{"formula": "cubic Au", "sg": "Fm3̄m", "case": "migration of a lattice Au atom into a neighboring V_Au site, d = 2.92 Å, Δ(x, y, z) = (0, 0.5, 0.5) in fractional coordinates", "xc": "RPBE + a wind-force scattering model", "remark": "the same calculation in r2SCAN missed its lab check", "electromigration wind-force coefficient K, Z*_wind × ρ, with j parallel to the jump vector (negative = force in the direction of electron flow) [micro-ohm cm]": -79}
{"formula": "trigonal Pd₂Al₃", "sg": "P3̄m1", "case": "migration of a lattice Pd atom into a neighboring V_Pd site, d = 4.22 Å, Δ(x, y, z) = (1, 1, 0) in fractional coordinates", "xc": "r2SCAN + a wind-force scattering model", "remark": "this method missed its lab check; its sign is often wrong in transition metals; the jump passes through an intermediate minimum", "electromigration wind-force coefficient K, Z*_wind × ρ, with j parallel to the jump vector (negative = force in the direction of electron flow) [micro-ohm cm]": -281}
{"formula": "orthorhombic NiSi", "sg": "Pnma", "case": "migration of a lattice Ni atom into a neighboring V_Ni site, d = 2.69 Å, Δ(x, y, z) = (-0.02, -0.5, -0.38) in fractional coordinates", "xc": "RPBE + a wind-force scattering model", "remark": "the same calculation in r2SCAN missed its lab check; its sign is often wrong in transition metals", "electromigration wind-force coefficient K, Z*_wind × ρ, with j parallel to the jump vector (negative = force in the direction of electron flow) [micro-ohm cm]": -187}
{"formula": "cubic Rh", "sg": "Fm3̄m", "case": "migration of a substitutional Ga impurity atom into a neighboring V_Rh, d = 2.69 Å, Δ(x, y, z) = (0, 0.5, 0.5) in fractional coordinates", "xc": "RPBE + a wind-force scattering model", "remark": "the same calculation in r2SCAN missed its lab check; its sign is often wrong in transition metals", "electromigration wind-force coefficient K, Z*_wind × ρ, with j parallel to the jump vector (negative = force in the direction of electron flow) [micro-ohm cm]": 48}